First-principles data

[DFT (r2SCAN)] cubic HgAl2 (Fm-3m) (remark: without LO-TO splitting): highest optical phonon frequency at Γ = 227 1/cm
[PET-OMat-S (machine-learned potential)] tetragonal ordered GaP0.5As0.25Sb0.25 (P-4m2) (remark: without LO-TO splitting): highest optical phonon frequency at Γ = 336 1/cm
[HISS] rhombohedral BiSb3 (R-3m) (remark: without LO-TO splitting): highest optical phonon frequency at Γ = 169 1/cm
[DFT (PBEsol)] GaY2BP4 (Pm), on the lattice of GaIn2BP4 (remark: doubtful: this method may have relaxed the cell to another structure than the given one; without LO-TO splitting): highest optical phonon frequency at Γ = 573 1/cm
[DFT (r2SCAN)] Cs3SO4F (P-43m) (remark: without LO-TO splitting): highest optical phonon frequency at Γ = 1082 1/cm
[hybrid DFT (HSE06)] tetragonal Sr2SH2 (I4/mmm) (remark: without LO-TO splitting): highest optical phonon frequency at Γ = 978 1/cm
[DFT (PBEsol)] tetragonal ordered In0.5Al0.5As0.25Sb0.75 (P-4m2) (remark: without LO-TO splitting): highest optical phonon frequency at Γ = 326 1/cm
[DFT (r2SCAN)] orthorhombic In2AlP3 (Cmc2_1) (remark: without LO-TO splitting): highest optical phonon frequency at Γ = 426 1/cm
[PET-OMat-S (machine-learned potential)] hexagonal Nb3C2As (P6_3/mmc) (remark: without LO-TO splitting): highest optical phonon frequency at Γ = 574 1/cm
[r²SCAN+D4] MgZn4Se5 (I-4m2) (remark: without LO-TO splitting): highest optical phonon frequency at Γ = 343 1/cm
[DFT (r2SCAN)] monoclinic ordered Cs0.5K0.5HS (Pm) (remark: without LO-TO splitting): highest optical phonon frequency at Γ = 2659 1/cm
[rVV10] rhombohedral CaAgSeCl (R-3m), (0001) plane strained biaxially by +1.5% (remark: without LO-TO splitting): highest optical phonon frequency at Γ = 235 1/cm
[PET-OMat-S (machine-learned potential)] monoclinic SnSi6C (Pm), (100) plane strained biaxially by -0.75% (remark: without LO-TO splitting): highest optical phonon frequency at Γ = 714 1/cm
[DFT (r2SCAN)] Ga4In2PSb5 (P3m1) (remark: without LO-TO splitting): highest optical phonon frequency at Γ = 342 1/cm
[PET-OMat-S (machine-learned potential)] LaIr2GeSi (I4mm) (remark: without LO-TO splitting): highest optical phonon frequency at Γ = 362 1/cm
[PET-OMat-S (machine-learned potential)] VRuNi (P-6m2) (remark: without LO-TO splitting): highest optical phonon frequency at Γ = 283 1/cm